Calculated properties

compound  space group  system  method  remark  net spin on all the Hf atoms [electrons]  net spin on all the Mo atoms [electrons]  net spin on all the O atoms [electrons]
monoclinic HfO2  P21/c  interstitial Mo, charge +2, spin 1, about Ci symmetry  PBEsol on HSE06 geometries  the ground state is unsure  0.08  1.43  0.50